| Crystal | Symmetry | System | Functional | Remark | Result |
|---|---|---|---|---|---|
| aluminum nitride | No. 186 | cleavage along a (10-10) plane doped with S at N sites, wurtzite, 1.62 S atoms/nm² (1 per 4 primitive surface cells), charge-neutral supercell, cleaved across an interlayer spacing of 1.79 Å, both faces terminated by Al and N | DFT-r2SCAN | - | normal traction Tn at rigid opening δ = 0.25 Å 34.9 GPa; normal traction Tn at rigid opening δ = 0.45 Å 40.3 GPa; normal traction Tn at rigid opening δ = 0.65 Å 37.6 GPa; normal traction Tn at rigid opening δ = 0.9 Å 30.2 GPa; normal traction Tn at rigid opening δ = 1.4 Å 15.4 GPa; normal traction Tn at rigid opening δ = 2.2 Å 4.34 GPa |
| titanium aluminide | No. 123 | brittle cleavage parallel to the (101) crystallographic plane, Strukturbericht L10, cut through an interlayer gap of 1.42 Å, both terminating planes containing Ti and Al | DFT-r2SCAN | r2SCAN probably overstates the clean faces' magnetism | normal traction Tn at rigid opening δ = 1.05 Å 21.1 GPa; normal traction Tn at rigid opening δ = 1.4 Å 16.4 GPa; normal traction Tn at rigid opening δ = 1.9 Å 10.9 GPa; normal traction Tn at rigid opening δ = 2.6 Å 4.87 GPa; normal traction Tn at rigid opening δ = 3.6 Å 1.35 GPa |
| LN | No. 161 | brittle cleavage parallel to the (10-10) crystallographic plane, LiNbO3-type structure, a corrugated cut whose sides interlock by 0.24 Å, with O outermost on one side and Li and O on the other | DFT-r2SCAN | - | normal traction Tn at rigid opening δ = 1.05 Å 27.9 GPa; normal traction Tn at rigid opening δ = 1.4 Å 19.8 GPa; normal traction Tn at rigid opening δ = 1.9 Å 10.9 GPa; normal traction Tn at rigid opening δ = 2.6 Å 4.42 GPa; normal traction Tn at rigid opening δ = 3.6 Å 1.15 GPa |
| ruthenium metal | No. 194 | cleavage along a (0001) plane doped with Hf at Ru sites, Hf areal density 3.95 nm⁻², i.e. 1 per 4 in-plane primitive cells, uncharged cell, interlayer spacing 2.13 Å at the cut | DFT-r2SCAN | - | normal traction Tn at rigid opening δ = 0.25 Å 28.9 GPa; normal traction Tn at rigid opening δ = 0.45 Å 35.8 GPa; normal traction Tn at rigid opening δ = 0.57 Å 36.6 GPa; normal traction Tn at rigid opening δ = 0.65 Å 36.2 GPa; normal traction Tn at rigid opening δ = 0.9 Å 32.5 GPa; normal traction Tn at rigid opening δ = 1.4 Å 21.1 GPa |
| TiN | Fm-3m | cleavage through a sheet of Mn on Ti sites in the (100) plane, 2.79 Mn per nm² or 1 per 4 primitive cells of the plane, neutral cell, cut between atomic planes 2.12 Å apart, with Ti and N outermost on both sides | DFT-r2SCAN | - | normal traction Tn at rigid opening δ = 2.2 Å 2.44 GPa |
| silicon carbide | No. 186 | (0001) cleavage through a layer of interstitial H, 4H polytype, θ = 6.1 H/nm² (1 per 2 primitive cells of the plane), uncharged cell, 1.89 Å interplanar spacing at the cut, one half Si-terminated and the other C-terminated | DFT-r2SCAN | - | normal traction Tn at rigid opening δ = 0.25 Å 22.1 GPa; normal traction Tn at rigid opening δ = 0.45 Å 26.4 GPa; normal traction Tn at rigid opening δ = 0.5 Å 26.5 GPa; normal traction Tn at rigid opening δ = 0.65 Å 25.6 GPa; normal traction Tn at rigid opening δ = 0.9 Å 21.8 GPa; normal traction Tn at rigid opening δ = 1.4 Å 10.4 GPa |
| titanium trialuminide | No. 139 | brittle cleavage parallel to the (101) crystallographic plane, D0₂₂, cleaved between planes 0.87 Å apart, Al-terminated on both sides | DFT-r2SCAN | r2SCAN probably overstates the clean faces' magnetism | normal traction Tn at rigid opening δ = 0.15 Å 11.2 GPa; normal traction Tn at rigid opening δ = 0.3 Å 18.4 GPa; normal traction Tn at rigid opening δ = 0.45 Å 22.7 GPa; normal traction Tn at rigid opening δ = 0.6 Å 24.8 GPa; normal traction Tn at rigid opening δ = 0.71 Å 25.2 GPa; normal traction Tn at rigid opening δ = 0.8 Å 24.9 GPa |
| cadmium metal | No. 194 | brittle cleavage parallel to the (0001) crystallographic plane, split where the atomic layer spacing is 2.90 Å | DFT-r2SCAN | - | normal traction Tn at rigid opening δ = 1.05 Å 2.85 GPa; normal traction Tn at rigid opening δ = 1.4 Å 2.26 GPa; normal traction Tn at rigid opening δ = 1.9 Å 1.44 GPa; normal traction Tn at rigid opening δ = 2.6 Å 0.67 GPa; normal traction Tn at rigid opening δ = 3.6 Å 0.20 GPa |